DFT results

BiSbSeTe₂ [C2/m, monoclinic], two-dimensional (2D) nanosheet, 2 layers; PBE+D3(BJ); ionization potential: 4.87 eV
MnNbGe₄ [C2/m, monoclinic]; GGA-PBE; average DOS within approximately ±0.2 eV of the Fermi level: 0.466 states/eV per atom; near-E_F spin polarization: 10.19 %; maximum local spin moment: 1.932 μB